## Fe1 I1 Na1 O6 (11-20) surface (No. 149), 10.0 Å thick film
DFT (PBEsol) results
electron affinity χ: 6.4 eV

## Ba4 P1 S7 Te2 (No. 1), large pair separation
r2SCAN meta-GGA results
remark: doubtful: the reference from which the result counts may be unsound
pair association energy (negative favors association): -2.341 eV

## Cl2 K1 Tl1 (11-20) surface (No. 160), 8.7 Å thick film
mBEEF results
remark: doubtful: it includes the strain energy of another functional's geometry
E_surf: 0.2 J m-2

## Mo1 Ti1 V2 (110) surface (No. 216), 8.6 Å thick film
HSE06 hybrid DFT results
remark: doubtful: it includes the strain energy of another functional's geometry
E_surf: 2.3 J m-2

## Nb1 V5 (10-10) surface (No. 164), 7.4 Å thick film
r2SCAN meta-GGA results
avg. NN distance rNN: 2.424 Å
z_max − z_min of the slab's atomic positions: 5.847 Å
minimum interatomic distance: 2.306 Å

## As2 La1 Pd2 Sr1 (No. 44)
r2SCAN meta-GGA results
Debye temperature derived from elastic moduli: 270.0 K

## Hf1 Ru1 Si1 (010) surface (No. 62), 8.1 Å thick film
DFT (PBEsol) results
work function: 4.5 eV

## Ag2Cu3Al (P2/m), (001) surface, 13.1 Å film
DFT-LDA results
remark: doubtful: it includes the strain energy of another functional's geometry
E_surf: 1.4 J m-2

## In2SnBi2 (C2/m), Tl substituting for In (2-fold site), 1 in 12
r2SCAN meta-GGA results
remark: doubtful
near-Fermi-level density of states (DOS, window half-width ≈ 0.4 eV): 0.466 states/eV per atom

## B2 Fe1 W2 (No. 127), Ni dopant on a Fe site, substitution level 1/6
PBEsol+DMFT results
maximum long-time d-shell magnetic moment in the paramagnetic phase: 1.503 Bohr magnetons
largest instantaneous d-shell magnetic moment: 2.127 Bohr magnetons

## wolframite-type scandium niobate, Ir dopant on a Sc site, substitution level 1/8
r2SCAN meta-GGA results
substitution energy E_sub: 8.7 eV

## CdBr2 (cadmium bromide) (No. 186), 2D slab, 1 ML
GW (G₀W₀@r2SCAN) results
calculated minimum vertical band gap: 6.045 eV
lab value: bulk CdBr2 (R-3m): band gap = 4.5 eV

## Sc8 Y1 (110) surface (No. 139), 20.7 Å thick film
HSE06 hybrid DFT results
remark: doubtful: it includes the strain energy of another functional's geometry
E_surf: 1.2 J m-2

## Cd1 Mg1 O4 Zn2 (No. 160), Bi dopant on a Cd site, substitution level 1/4
r2SCAN meta-GGA results
calculated largest energy gap near the Fermi level: 1.576 eV
calculated HOMO-LUMO gap: 0.000 eV

## Co4 Mg6 Sc3 Y1 (No. 8)
HSE06 hybrid DFT results
E_f: 0.0 eV atom⁻¹

## HfTa3Mn2Au18 (I4mm)
r2SCAN meta-GGA results
degree of spin polarisation around EF: -11.16 %
highest spin magnetic moment among all atomic sites: 4.585 Bohr magnetons
mixing enthalpy with respect to P4/mmm Hf2MnAu9 and P4/mmm Ta2MnAu9: -4.192 meV per atom